DFT results

We ran HSE06 on a N atom occupying a Si lattice site in barium disilicide (BaSi₂) [P4₃32, cubic] (on 1 of 32 sublattice sites) and found that its substitution energy E_sub is 2.12 eV.

When a Bi atom occupying a Sn lattice site (site 1 of 4) in Sn₄CuAu₃ [P-3m1, trigonal] (on 1 of 24 sublattice sites) is calculated with PBEsol, the substitution energy E_sub is 0.38 eV.

We ran PBEsol on a Ti atom occupying an In lattice site in 3R-silver indium oxide (on 1 of 7 sublattice sites) and found that its substitution energy E_sub is -3.44 eV.

We ran LDA on a Sn atom occupying a Ga lattice site (next to 3 As and 1 P) in Ga₈PAs₇ [I-42m, tetragonal] (on 1 of 16 sublattice sites) (remark: doubtful: it includes the strain energy of another functional's geometry) and found that its substitution energy E_sub is 1.28 eV.

When P substituting for As (next to 3 Al and 1 In) in In2Al2AsSb3 [Cm] (1 in 6) is calculated with LDA (remark: doubtful: it includes the strain energy of another functional's geometry), the substitution energy E_sub is 0.11 eV.

We ran PBEsol on an In atom occupying a Cd lattice site (site 2 of 2) in Hg₂Cd₃Se₅ [Cm, monoclinic] (on 1 of 9 sublattice sites) and found that its substitution energy E_sub is 0.38 eV.

When Mo substituting for In in zinc-blende InP [F-43m] (1 in 16) is calculated with PET-OMat-S (machine-learned potential), the substitution energy E_sub is 1.85 eV.

When a Zn atom occupying a Fe lattice site in Pt₅Fe [P-62m, hexagonal] (on 1 of 6 sublattice sites) is calculated with PET-OMat-S (machine-learned potential), the substitution energy E_sub is -0.34 eV.

When Au substituting for Cu in Cu6GaO8 [I4/mmm] (1 in 12) is calculated with HSE06, the substitution energy E_sub is 1.20 eV.

When Bi substituting for Hf in HfTi4N5 [I4/mmm] (1 in 5) is calculated with MACE-MPA-0 (machine-learned potential), the substitution energy E_sub is 9.11 eV.

When a B atom occupying an Al lattice site in B3 aluminum antimonide (on 1 of 27 sublattice sites) is calculated with PBEsol, the substitution energy E_sub is 1.95 eV.

We ran PBEsol on a S atom occupying an As lattice site in In₂AsSb [P4/nmm, tetragonal] (on 1 of 8 sublattice sites) and found that its substitution energy E_sub is -0.37 eV.

We ran PBEsol on a Ti atom occupying a Ca lattice site in LaMg₂Ca [Fm-3m, cubic] (on 1 of 8 sublattice sites) and found that its substitution energy E_sub is 1.42 eV.

When a Zn atom occupying a Pd lattice site in GaNiPd [P4/nmm, tetragonal] (on 1 of 8 sublattice sites) is calculated with HSE06 (remark: doubtful), the substitution energy E_sub is 0.73 eV.

When a Pb atom occupying a Sb lattice site (next to 2 Se and 4 Te) in Ge₂Sb₂SeTe₄ [Cm, monoclinic] (on 1 of 8 sublattice sites) is calculated with LDA (remark: doubtful: it includes the strain energy of another functional's geometry), the substitution energy E_sub is -0.25 eV.

We ran MACE-MPA-0 (machine-learned potential) on a Hf atom occupying a Zr lattice site in zirconium monosulfide (ZrS) [I4₁md, tetragonal] (on 1 of 18 sublattice sites) and found that its substitution energy E_sub is 0.27 eV.